crystal  symmetry  case  functional  remark  result
tin germanide SnGe  P3m1  +1.5% isotropic strain within the (11$\bar{2}$0) plane  MACE-MPA-0+D3(BJ) (machine-learned potential)  -  energy relative to the unstrained cell 3.856 meV/atom; mean in-plane stress, positive in tension 1.438 GPa
Zr2PdAuCu2In2  P-4m2  -  HSE12s  -  density of states within about 0.2 eV of the Fermi level 0.188 states/eV per atom
Ba$_3$NF$_3$  Pm$\bar{3}$m  -  r2SCAN  doubtful: two programs disagree under PBEsol  lowest optical phonon at the zone centre (negative if imaginary) -158.4 cm⁻¹
Ag2AuIn  P4/mmm  -  LDA  -  volume 17.2 Å³/atom